Calculated properties

According to DFT-r2SCAN, SmGeO in R-3m, #166 has a density of 7.09 g/cm³ and an energy above competing phases of -5 meV/atom.
At the a search for hops corrected in HSE06 (with a learned potential, which alone relaxed some or all structures) level, K3YV2O8 in P-3m1 shows a migration barrier for interstitial Cu along the easiest path, by HSE06 of 0.6 eV.
At the the study of a defect (r2SCAN+rVV10, against HSE06's band edges) level, Nᵢ in BiIn₃S₄ in Cc, #9 shows a defect's formation energy in mid-gap, under the growth that favours it of 2.72 eV and an interstitial's formation energy in mid-gap, from its element of 1.69 eV.
At the DFT-r2SCAN level, Ti3WC4 in R-3m shows a shear modulus of 216 GPa and a Young's modulus of 521 GPa.
According to DFT-HSE06, Li₄Ge₂O₅ in Cm, #8 (spin polarisation off) has a theoretical least direct gap of 4.85 eV and a density of 3.34 g/cm³.
At the an optimally tuned hybrid (PBE-based) level, RbSn₃As₃ in Pnma, #62 shows a tuned share of exact exchange at short range of 22.5 % and a spread of the Wannier function that it's tuned on of 5.97 Å².
According to DFT-r2SCAN, antiperovskite Sr₃PbO has a formation energy of -1.67 eV/atom.
At the DFT-r2SCAN level, Nb2O2F3 in C2/c (remark: the magnetic order is undecided) shows a largest atomic moment of 0.21 μB, a magnetisation of 0.00 T and a lead of parallel spins over the best other order of -1 meV per magnetic atom.
At the PBE0 level, Na₂Ca₃Si₃O₁₀ in C2/c, #15 shows a theoretical least direct gap of 7.03 eV, a density of 2.86 g/cm³ and an energy above competing phases of -11 meV/atom.
At the DFT-r2SCAN level, RuO₃ in P6₃22, #182 shows a shear modulus of 116 GPa and a Young's modulus of 286 GPa.
At the DFT-r2SCAN level, Liᵢ in beta-Mg₂SiO₄ (remark: may include the filling of a band) shows a binding energy of one added Li atom of -2.83 eV and a voltage for one added Li atom of -2.83 V.
According to HSE06, as a correction to r2SCAN+rVV10, a (0001)-oriented surface of KInCr₂O₈ in R-3, #148 (atoms: as cut, against: CdTe) has an ionisation energy by HSE06 of 7.13 eV and an electron affinity by HSE06 of 3.07 eV.
At the DFT-HSE06 level, InGaTeSe in P-6m2, #187 shows a theoretical least direct gap of 1.09 eV and a theoretical band gap with spin-orbit coupling of 0.97 eV.
According to DFT-r2SCAN, a (100)-oriented surface of SrZr₃N₄ in I4/mmm, #139 (remark: on (100), C next to Zr, H to N, Sr and Zr) has a barrier to splitting adsorbed CH4 in r2SCAN of 0.82 eV, a barrier to splitting gaseous CH4 in r2SCAN of 0.696 eV and a transition-state energy for splitting CH4 in r2SCAN of 0.70 eV.
According to DFT-PBEsol, Lu₂NiIn₂Sn₄ in Cmmm, #65 has a net magnetic moment of 0.00 μB/atom.
At the r2SCAN+rVV10 level, Li₂ZnSnS₄ in Pmn2₁, #31 shows a volume of 21.0 Å³/atom.